Calculated properties

According to HSE06+BSE, CuYF₆ (R3̄m, no. 166) has a binding energy E_bind of the lowest momentum-direct exciton of 2.541 eV and a lowest bright exciton energy of 2.561 eV.